{"compound": "ferroelectric orthorhombic hafnium dioxide", "system": "defect pair of scandium at the hafnium position and yttrium at the hafnium position (ScHf–YHf)", "method": "HSE06", "remark": "the host may rearrange around Sc_Hf–Y_Hf(+1); a lower state of Sc_Hf–Y_Hf(+1) may be missing", "spin magnetic moment in the +1 charge state [Bohr magnetons]": 1}
{"compound": "4H-carborundum", "system": "defect pair of chlorine at the carbon position and a missing carbon atom (ClC–VC)", "method": "HSE06", "remark": "Cl_C–v_C(+5) may not be converged", "spin magnetic moment in the +5 charge state [Bohr magnetons]": 0}
{"compound": "zinc blende Si0.5Ge0.5", "system": "defect pair of a missing silicon atom and the hydrogen interstitial (v_Si–H_i), ordered alloy", "method": "HSE06", "spin magnetic moment in the +1 charge state [Bohr magnetons]": 0, "spin magnetic moment in the 0 charge state [Bohr magnetons]": 1, "spin magnetic moment in the -2 charge state [Bohr magnetons]": 1, "spin magnetic moment in the -3 charge state [Bohr magnetons]": 0}
{"compound": "ordered Hf0.5Zr0.5O2", "space_group": "Pc", "system": "defect pair of a missing zirconium atom and the hydrogen interstitial (v_Zr–H_i), ordered alloy", "method": "HSE06", "remark": "the host may rearrange around v_Zr–H_i(0)", "spin magnetic moment in the 0 charge state [Bohr magnetons]": 1}
{"compound": "β-gallia", "space_group": "C2/m", "system": "defect pair of lithium at the gallium position and lithium at the gallium position (LiGa–LiGa)", "method": "HSE06", "spin magnetic moment in the 0 charge state [Bohr magnetons]": 0, "spin magnetic moment in the -1 charge state [Bohr magnetons]": 1, "spin magnetic moment in the -3 charge state [Bohr magnetons]": 1}
{"compound": "h-boron nitride", "space_group": "P6_3/mmc", "system": "boron–nitrogen divacancy (VB–VN)", "method": "HSE06", "remark": "the host may rearrange around v_B–v_N(+1)", "spin magnetic moment in the +1 charge state [Bohr magnetons]": 1}
{"compound": "monoclinic ZrO2", "space_group": "P21/c", "system": "Ge on Zr's site next to a vacancy of Zr", "method": "HSE06", "remark": "Ge_Zr–v_Zr(-4) may not be converged", "spin magnetic moment in the -4 charge state [Bohr magnetons]": 0}
{"compound": "alpha-quartz germanium oxide", "space_group": "P3_121", "system": "defect pair of fluorine at the oxygen position and yttrium at the germanium position (FO–YGe)", "method": "HSE06", "remark": "the host may rearrange around F_O–Y_Ge(+2)", "spin magnetic moment in the +2 charge state [Bohr magnetons]": 2}
{"compound": "zinc-blende GaAs", "space_group": "F-43m", "system": "Be on Ga's site next to In on Ga's site", "method": "HSE06", "spin magnetic moment in the -1 charge state [Bohr magnetons]": 0}
{"compound": "wurtzite gallium(III) nitride", "space_group": "P6_3mc", "system": "defect pair of the hydrogen interstitial and the hydrogen interstitial (H_i–H_i)", "method": "HSE06", "spin magnetic moment in the +2 charge state [Bohr magnetons]": 0, "spin magnetic moment in the 0 charge state [Bohr magnetons]": 0}
{"compound": "zinc-blende InP", "space_group": "F-43m", "system": "Cd on In's site next to P on In's site", "method": "HSE06", "spin magnetic moment in the +1 charge state [Bohr magnetons]": 0, "spin magnetic moment in the 0 charge state [Bohr magnetons]": 1, "spin magnetic moment in the -1 charge state [Bohr magnetons]": 0}
{"compound": "α-calcium difluoride", "system": "defect pair of lanthanum at the calcium position and lanthanum at the calcium position (LaCa–LaCa)", "method": "HSE06", "spin magnetic moment in the +2 charge state [Bohr magnetons]": 0, "spin magnetic moment in the +1 charge state [Bohr magnetons]": 1}
{"compound": "diamond cubic elemental silicon", "space_group": "Fd-3m", "system": "defect pair of a substitutional zinc atom and the nickel interstitial (Zn_Si–Ni_i)", "method": "HSE06", "remark": "another spin is within 0.1 eV", "spin magnetic moment in the 0 charge state [Bohr magnetons]": 2}
{"compound": "indium gallium zinc oxide", "space_group": "P2/m", "system": "defect pair of aluminum at the gallium position and tin at the gallium position (AlGa–SnGa), ordered alloy", "method": "HSE06", "spin magnetic moment in the +1 charge state [Bohr magnetons]": 0}
{"compound": "cuprite dicopper oxide", "system": "defect pair of magnesium at the copper position and a missing oxygen atom (MgCu–VO)", "method": "HSE06", "remark": "Mg_Cu–v_O(+1) has rearranged away from the named sites", "spin magnetic moment in the +1 charge state [Bohr magnetons]": 0}
{"compound": "α-quartz silicon dioxide", "space_group": "P3_221", "system": "lithium interstitial (Li_i)", "method": "HSE06", "remark": "the host may rearrange around Li_i(-1)", "spin magnetic moment in the -1 charge state [Bohr magnetons]": 0}